Q: What does LAK on r2SCAN geometries give for an O atom (bonded to 2 In and 2 Ga; 2.69 Å from the defect) at an O vacancy (charge 0; the missing O was bonded to 1 In and 3 Ga; nearest metals In at 1.5 Å, Ga at 1.6 Å, Ga at 2.7 Å, Ga at 2.7 Å and Ga at 3.1 Å) in In-Ga-O in the amorphous phase (In:Ga at. ratio 1:1) (remark: such values missed their lab check; a learned potential made the glass; includes a lasting rearrangement of the glass)?
A: The quadrupole coupling C_Q of ¹⁷O is -2.98 MHz.

Q: What does r2SCAN+rVV10//rev-vdW-DF2 give for the elementary step *Al(CH₃)₃ + *RhCl(PF₃)₂ → *Al(CH₃)₃Cl + *Rh(PF₃)₂ on the Rh(211) surface (remark: this method puts whole depositions too far uphill; a bond is so stretched that an adsorbate may be little more than its pieces; a pose with a barely broken bond is lower; the slab's lower magnetic state isn't used)?
A: The reaction energy (each species adsorbed separately) is 0.88 eV.

Task: estimate the LAK on r2SCAN geometries result for a Zn atom (bonded to 4 O; 2.46 Å from the defect) at interstitial H (charge -1; as a hydroxyl; nearest metals Zn at 2.3 Å, Zn at 2.5 Å, In at 2.6 Å, In at 2.6 Å and Ga at 3.0 Å) in non-crystalline InGaZnO$_4$ formed by cooling at 3 kelvin per picosecond (remark: such values missed their lab check; a learned potential made the glass; it may ionize in a larger cell; metals trap two of the electrons, and in HSE06 such forms are almost never as stable as charge +1).
Answer: quadrupole coupling C_Q of ⁶⁷Zn -23.0 MHz

Task: estimate the r2SCAN+rVV10 result for HF adsorbed on Ge(111), with one H on each top Ge atom (coverage 0.80 per nm², intact) (remark: not checked against measurements).
Answer: adsorption energy (negative if bound) -0.16 eV

Task: estimate the scalar-relativistic r2SCAN result for an isolated pair of neutral V and Se atoms (lowest electronic state found, spin-unrestricted).
Answer: net number of unpaired spins (1.2 Å apart) 5, net number of unpaired spins (1.3 Å apart) 3, net number of unpaired spins (1.4 Å apart) 3, net number of unpaired spins (1.5 Å apart) 3, net number of unpaired spins (1.6 Å apart) 3 and net number of unpaired spins (1.8 Å apart) 3

Task: estimate the r2SCAN with HSE06 band edges result for Ga-site Sb in CuAu-I GaAlAs$_2$ (chemically ordered alloy).
Answer: zero phonon line (electron capture at charge +2) 1.12 eV, relaxation energy (electron capture at charge +2) 0.20 eV, mean phonon energy (electron capture at charge +2) 28 meV, lower bound on the Huang Rhys factor (electron capture at charge +2) 7.1, classical barrier to nonradiative capture (electron capture at charge +2) 1.05 eV and emission width at 300 K (electron capture at charge +2) 0.25 eV

Q: What does r2SCAN+rVV10 give for one V atom on freestanding graphene with a single C vacancy surrounded by 3 substitutional N atoms in place of its rim atoms (at the transition state for crossing the sheet)?
A: The distance from the sheet's mid-plane is 0.29 Å, the Bader charge of V is 1.50 e, the Hirshfeld moment of V is 1.93 μB, the net spin moment is 2 μB, the shortest V-N distance is 1.75 Å and the shortest V-C distance is 2.35 Å.

Q: What does r2SCAN meta-GGA give for an O atom (bonded to 1 Ga and 3 Zn; 3.89 Å from the defect) at interstitial H (charge -1; as H on metal; nearest metals Zn at 1.7 Å, In at 1.9 Å, Zn at 2.3 Å, Zn at 2.9 Å and Ga at 3.1 Å) in amorphous In-Ga-Zn-O (In:Ga:Zn = 1:1:2) (remark: not checked against measurements; a learned potential made the glass; usually not the lowest form at this charge; includes a lasting rearrangement of the glass; without the cell's charged background, about 0.2 eV higher per unit of positive charge; with the core hole its sign may differ)?
A: The initial-state O 1s binding-energy shift (relative to its element's mean in the defect-free film) is -0.21 eV and the initial-state O 1s binding-energy shift (relative to the same atom without the defect) is -0.12 eV.

Task: estimate the ωB97X-D3(BJ) result for gaseous RhCl2⁺ (quintet, cation of: rhodium dichloride) (remark: a ground state's spin is unsure).
Answer: Hirshfeld charge on the Rh atom 0.86 e, Hirshfeld charge on each Cl atom 0.07 e, Hirshfeld spin population on the Rh atom 2.75 and Hirshfeld spin population on each Cl atom 0.62

Q: What does r2SCAN meta-GGA give for an O atom (bonded to 2 In and 2 Zn; 2.95 Å from the defect) at an O vacancy (charge +2; the missing O was bonded to 1 In and 3 Zn; nearest metals Zn at 2.0 Å, Zn at 2.3 Å, In at 2.4 Å, Zn at 2.6 Å and Zn at 3.3 Å) in amorphous In-Ga-Zn-O (In:Ga:Zn = 1:1:4) (remark: not checked against measurements; a learned potential made the glass; without the cell's charged background, about 0.2 eV higher per unit of positive charge; with the core hole its sign may differ)?
A: The initial-state O 1s binding-energy shift (relative to its element's mean in the defect-free film) is 0.16 eV and the initial-state O 1s binding-energy shift (relative to the same atom without the defect) is 0.37 eV.

Q: What does DD-PBE0 on HSE06 geometries give for the B–N complex (B$_{Si}$–N$_{O}$) in α-quartz SiO$_2$ [P3$_2$21] (charge +1, spin 1/2, about C1 symmetry, nucleus: N with 1 O at 1.33 Å, 1 B at 1.54 Å and 1 Si at 1.89 Å, part of the defect and with the most spin)?
A: The isotropic ¹⁴N hyperfine coupling a is 44.6 MHz, the axial ¹⁴N hyperfine coupling b (A∥ = a + 2b) is 38.9 MHz, the quadrupole coupling eQVzz/h of ¹⁴N is 4.74 MHz and the net spin on the atom (in its Voronoi cell) is 0.699 electrons.

Q: What does rev-vdW-DF2 give for the transition state for diffusion of C into the W(110) surface (1.8 C atoms/nm², between its most stable site up to 2.15 Å deep and that 2.15 to 4.3 Å deep)?
A: The largest displacement of a host atom is 0.36 Å and the strain energy of the host lattice is 2.10 eV.

Task: estimate the ωB97M-V//ωB97X-D3(BJ) result for the Nb⁺ + F + 2e⁻ channel of gas-phase NbF electron ionization (remark: not checked against measurements; an atom's spin-orbit lowering may be too small).
Answer: thermochemical threshold energy at 0 K 12.46 eV

Task: estimate the RPBE//r2SCAN+rVV10 result for the reaction Cl* + H* → HCl(g) (recombinative desorption) at two neighbouring top atoms (Si-Cl and Si-H) on otherwise H-covered 4H-SiC(0001) (A = 0.98 nm² per surface cell) (remark: not checked against measurements; its electronic state is in doubt).
Answer: reaction energy (to the separated products) 3.49 eV

Q: What does PBEsol on r2SCAN geometries give for Cu_Ta in a-Ni$_{50}$Ta$_{50}$ (avg. over sites) (remark: not checked against measurements; a learned potential made the glass; only 2 sites gave a value; sites were chosen for an easy hop of the host's atom)?
A: The binding energy to a neighbouring Ta vacancy (positive if they attract) is -0.35 eV and the barrier to hop into a neighbouring Ta vacancy is 0.34 eV.

Q: What does HSE06 on r2SCAN+rVV10 geometries give for La-doped wurtzite Al$_{0.75}$Sc$_{0.25}$N with La on 12.5% of cation sites (stress-free, single Al$_{30}$Sc$_{12}$La$_6$N$_{48}$ special quasirandom structure, lowest-barrier path found without constraints for polarization reversal in 48 formula units)?
A: The theoretical band gap (at the transition state) is 3.58 eV.

Task: estimate the HSE06 ΔSCF on r2SCAN geometries result for the F–N complex (F$_{O}$–N$_{O}$) in anatase TiO$_2$ [I4$_1$/amd] (charge 0, atom: Ti with 4 O at 1.82 to 2.09 Å, 1 N at 1.91 Å and 1 F at 2.08 Å, 1.9 Å from the defect) (remark: such values missed their lab check, which had only other elements).
Answer: core-level Ti 2p binding-energy shift (relative to the perfect crystal) -0.83 eV

Task: estimate the r2SCAN+rVV10 result for trifluoroacetylacetone (enol) adsorbed on β-Si3N4(0001) with 6.0 NH2 and 6.0 NH per nm² (coverage 0.67 per nm², intact) (remark: at best metastable, as a reacted form is lower in r2SCAN+rVV10).
Answer: shortest hydrogen bond (N-H···O, from the surface's H to the acceptor) 2.27 Å

Q: What does r2SCAN-D4/SMD//B3LYP-D4 with 12 explicit outer waters give for [Pd(H$_2$O)$_4$]²⁺ + C$_2$H$_7$NO = [Pd(C$_2$H$_7$NO)(H$_2$O)$_2$]²⁺ + 2 H$_2$O (aqueous) (ligand, in any protonation state: ethanolamine) (remark: the same calculation in ωB97M-V/SMD missed its lab check; the method's mean absolute error on like measurements is 1.9 log units; a structure keeps a stray imaginary mode)?
A: The log10 of the binding constant at 25 °C is 10.9.

Task: estimate the rev-vdW-DF2//r2SCAN+rVV10 result for the reaction AsH3(g) → AsH2* + H* (dissociative adsorption) at the two atoms of the upper terrace's last dimer (bare Si and bare Si) on clean Si(001)-(2×1) with rebonded SB steps (A = 4.73 nm² per surface cell) (remark: r2SCAN+rVV10 missed its lab check on barriers; the steps were kept buckled, though a level form with spins is lower in some methods).
Answer: activation barrier (from the adsorbed state) 0.52 eV, transition-state energy (relative to the separated reactants) -0.17 eV and reverse barrier 1.99 eV

Q: What does ωB97M(2) with measured sublimation enthalpies give for the reaction 4/3 AlH3(N(CH3)3)(g) + MoCl4(g) → Mo(s) + 4/3 AlCl3(g) + 4/3 N(CH3)3(g) + 2 H2(g) (remark: the same calculation in ωB97M-V missed its lab check)?
A: The reaction enthalpy at 298 K is -4.28 eV.

Q: What does HSE06 hybrid DFT give for an O vacancy occupied by a single H atom in amorphous In-Ga-Zn-O (In:Ga:Zn = 1:2:1) (mean over 3 sites with 1 In + 2 Ga + 1 Zn around the site) (remark: a learned potential made the glass; not checked against measurements; leaves out levels buried in the valence band; some of its traps are shallow in r2SCAN, and may ionise in a larger cell)?
A: The filled Kohn-Sham defect level relative to the conduction band minimum (charge -1) is -0.98 eV.

Q: What does r2SCAN+rVV10 give for the reaction Al-O + H2O → Al-OH + H-O of one molecule with one Al-O bond in amorphous HfAl$_2$O$_5$ network (attack on the Al of one AlO4 unit, at a 1.73 Å bond selected for a low-lying TS and product, leaving O shared by 3 Al at 116° and 125° to that bond) (remark: this method missed its lab check on reaction energies; a learned potential made the glass; other bonds change too; the search is unsure in glasses with a metal; the molecule falls apart with next to no barrier; the attacked bond doesn't fully break)?
A: The reaction energy (from the free gas and the empty glass, negative if favourable) is -0.92 eV.

Task: estimate the r2SCAN-D4//PBE0-D3(BJ) result for the gas-phase reaction NbF5(NHMe2) → NbF5 + HNMe2 (remark: not checked against measurements).
Answer: bond dissociation enthalpy at 298 K 129.6 kJ/mol

Task: estimate the harmonic transition-state theory on optB88-vdW//rev-vdW-DF2 result for the reaction Ni(CH$_2$CHCH$_2$)* → Ni* + CH$_2$CHCH$_2$* on Si-terminated NiSi$_2$(111) (remark: the same calculation in rev-vdW-DF2 missed its lab check on barriers; the saddle is mainly another motion than the bond's breaking).
Answer: log10 of the forward rate constant in s⁻¹ (200 °C) 4.0, log10 of the forward rate constant in s⁻¹ (300 °C) 5.5, log10 of the forward rate constant in s⁻¹ (400 °C) 6.5 and log10 of the backward rate constant in s⁻¹ (300 °C, per site at unit coverages) 8.5

Task: estimate the r2SCAN meta-GGA result for an In atom (bonded to 5 O; 2.65 Å from the defect) at an O vacancy holding two H (charge +2; as one H on metal and a hydroxyl; the missing O was bonded to 3 In and 1 Ga; nearest metals Ga at 1.8 Å, In at 2.3 Å, In at 2.5 Å, In at 2.5 Å and Ga at 3.6 Å) in amorphous In-Ga-Zn-O (In:Ga:Zn = 2:1:2) (remark: such values missed their lab check, which had only other elements; a learned potential made the glass).
Answer: quadrupole coupling C_Q of ¹¹⁵In 301 MHz and field-gradient asymmetry η 0.29

Task: estimate the r2SCAN on r2SCAN+rVV10 geometries result for an isolated slab with 6 metal-atom layers built from bulk ferroelectric Pca21 ZrO$_2$ in the (001) orientation ([001] polar axis, 1×2 in-plane cell, 3 OH⁻ per 53 Å² cell bound to the positive side, each balanced by one H⁺ bound to the negative side) (remark: not checked against measurements; includes the effect of the field from its faces' net charge).
Answer: excess energy per surface area (mean of both faces, relative to the crystal and free H2O at 0 K) 0.779 J/m² and energy relative to the bulk monoclinic (P21/c) phase and free H2O at 0 K 266.3 meV per cation

Task: estimate the B3LYP-D4/C-PCM result for the first intermediate in the aqueous cleavage of the Ge-O bond of Ge(OH)3-OH by HCl (3 further explicit waters, etchant at 1 mol/L, its parts already together, associative path; at this point: adduct).
Answer: Ge-O distance (bond to the leaving group) 1.805 Å, Ge-Cl distance (new bond) 2.492 Å and angle between the new bond and the bond to the leaving group 87 degrees

Task: estimate the r2SCAN meta-GGA result for substitutional Co on the Si site at the Σ3 (112)[1$\bar{1}$0] symmetric tilt grain boundary in CoSi$_2$ (fluorite structure) (most stable position, 1 antisite/1.04 nm²).
Answer: shortest Co-Si distance from the antisite atom 2.32 Å, shortest Co-Co distance from the antisite atom 2.39 Å, Bader charge of the Co antisite atom 0.09 e, Hirshfeld magnetic moment of the Co antisite atom 1.51 μB and Voronoi volume of the Co antisite atom 12.9 Å³

Q: What does PBE0-D3(BJ)//ωB97X-D3(BJ) give for the gas-phase dissociative electron attachment e⁻ + SeH(NHMe) → Se(NHMe) + H⁻ (remark: not checked against measurements)?
A: The thermochemical threshold energy at 0 K is 2.07 eV.

Task: estimate the r2SCAN+rVV10 result for the tetragonal (P42/nmc) phase of HfO$_2$ doped with Ca on 3.12% of cation sites, with 1.56% of the O sites vacant for charge compensation (polar-phase (001) in-plane lattice, ε$_∥$ = -1%, this phase in its lowest-energy epitaxial orientation, single quasirandom Hf$_{31}$CaO$_{63}$ supercell).
Answer: effective coordination number of Ca 6.7, mean bond length of Ca 2.314 Å, effective coordination number of Hf 6.6, mean bond length of Hf 2.129 Å, effective coordination number of O 3.3 and mean bond length of O 2.133 Å

Task: estimate the one-shot HSE06 on r2SCAN+rVV10 orbitals and geometries result for a free-standing α-PbO$_2$-type (Pbcn) GeO$_2$(001) slab with 4 cation layers (hkl relative to a 4.3 Å × 5.3 Å × 4.8 Å cell, unpassivated) (remark: not checked against measurements).
Answer: energy of the crystal that it was cut from relative to the bulk rutile (P42/mnm) phase 115 meV per cation